Simulation summary

At the r²SCAN level, a vacancy–carbon defect pair (VS–CS) in 2H-MoS2 (2H polytype, experimental lattice, charge -1, Cs symmetry close to C3v) shows a mean separation of the defect's carbon atom from 3 neighbouring molybdenum atoms of 1.961 angstrom and a total spin moment m_spin of 1 μB.